First-principles data

tetragonal SrSiAs₂ (space group I4̄2d), (110) slab / r2SCAN+rVV10 / ionization energy 4.13 eV
tetragonal CeThO₄ (space group P4/mmm), (101) slab / GGA-PBEsol / ionization energy 6.02 eV
tetragonal Y₂O₂Te (space group I4/mmm), (001) slab / r2SCAN+D4 / ionization energy 6.14 eV
orthorhombic LiFeSiO₄ (space group Pnma), (010) slab / r2SCAN meta-GGA / ionization energy 6.01 eV
HgCd2Te2Se (space group Cmc21), (110) surface / r2SCAN+rVV10 / ionization energy 5.61 eV
tetragonal Y₂BeB₂O₇ (space group P4̄2₁m), (201) slab / r2SCAN meta-GGA / ionization energy 5.93 eV
monoclinic ScGa₂RhO₆ (space group P2₁/m), (100) slab / r2SCAN meta-GGA / ionization energy 5.19 eV
triclinic Ga₂Al₅IrO₁₂ (space group P1̄), (100) slab / r2SCAN meta-GGA / ionization energy 4.88 eV